Computed values

With r2SCAN meta-GGA, we obtain for LaNiIr in P6̄m2 an unscreened Drude plasma energy of 1.80 eV, a minimum unscreened plasma energy over polarizations of 1.65 eV, a lowest bulk plasmon energy of 9.94 eV, a −ε_1/ε_2 at 633 nm of 0.03, a solar energy absorption of an opaque layer of 42 % and a daylight transmittance of a 10 nm film of 17 %.

Calculations on HfRuRhGe in I-4m2 with r2SCAN meta-GGA yield an unscreened Drude plasma energy of 4.74 eV, a minimum unscreened plasma energy over polarizations of 1.87 eV, a lowest bulk plasmon energy of 18.89 eV, a solar energy absorption of an opaque layer of 47 %, a daylight transmittance of a 10 nm film of 21 % and an energy width ΔE of the hyperbolic window of 1.08 eV.

With r2SCAN meta-GGA, we obtain for Sc₂RuCu in P4/mmm an unscreened Drude plasma energy of 5.25 eV, a minimum unscreened plasma energy over polarizations of 4.70 eV, a lowest bulk plasmon energy of 12.68 eV, a −ε_1/ε_2 at 633 nm of 0.02, a solar energy absorption of an opaque layer of 43 % and a daylight transmittance of a 10 nm film of 29 %.

With r2SCAN meta-GGA, we obtain for ScBC in P6₃/mmc an unscreened Drude plasma energy of 4.70 eV, a lowest bulk plasmon energy of 21.43 eV, a −ε_1/ε_2 at 633 nm of 0.10, a solar energy absorption of an opaque layer of 41 %, a daylight transmittance of a 10 nm film of 26 % and an energy width ΔE of the hyperbolic window of 0.00 eV.